1. MgCu2O3 [Pmmn], (100) surface, 6.1 Å film: PBE E_surf 0.8 J m-2
2. CaAg [Cmcm, no. 63], (1 0 0) facet, 4.0 Å thick: PET-OMAD-S (machine-learned potential) E_surf 0.7 J m-2
3. ordered GaAs0.5P0.5 [Cm, no. 8], (0 1 0) facet, 11.7 Å thick: PET-OMAD-S (machine-learned potential) E_surf 0.7 J m-2
4. ordered NiGe0.5Si0.5 [Pmm2, no. 25], (1 1 0) facet, 6.9 Å thick: RPBE (remark: doubtful: it includes the strain energy of another functional's geometry) E_surf 0.6 J m-2